Computed values

| Compound | Symmetry | Theory | Remark | Result |
|---|---|---|---|---|
| VTcO6 | P1 | DFT-r2SCAN | without LO-TO splitting | highest phonon wavenumber at q = 0 (without LO–TO splitting) 1010 1/cm |
| LiMgGe | F-43m | DFT-r2SCAN | - | ρ 2.79 g/cm3; decomposition energy ΔE_d (compound minus competing phases) 156 meV per atom; E_coh 2.60 eV per atom; N(E_F) 0.55 per eV per atom |
| YZn4Al4P8 | P3m1 | DFT-r2SCAN | - | cell volume per atom 19.9 Å³/atom |
| BaC4O4 | I4/mcm | r2SCAN, of the electrons alone, at long wavelengths | - | double refraction 0.198; refr. index 1.780 |